gaseous ZnEt(OSiH3), name: ethyl(siloxo)zinc by binary-encounter-Bethe (BEB) theory on Hartree-Fock orbitals with an ωB97M-V threshold (remark: not checked against measurements) -> Maxwellian EII rate coefficient at kT_e = 2 eV 2.3e-16 m³/s, Maxwellian EII rate coefficient at kT_e = 3 eV 2.1e-15 m³/s, Maxwellian EII rate coefficient at kT_e = 5 eV 1.5e-14 m³/s, Maxwellian EII rate coefficient at kT_e = 10 eV 8.5e-14 m³/s
HfZrO4 [Pc], Al on Zr's site, polar orthorhombic phase, Hf and Zr in alternate (001) planes, charge 0, spin 1/2, about C1 symmetry, nucleus: Al with 6 O at 1.92 to 2.00 Å, part of the defect, 1.97 Å from the atom with the most spin by PBEsol on HSE06 geometries (remark: a lower, rearranged state exists) -> quadrupole coupling constant C_Q(²⁷Al) 3.10 MHz, N↑ − N↓ in the atom's Voronoi cell -0.007 electrons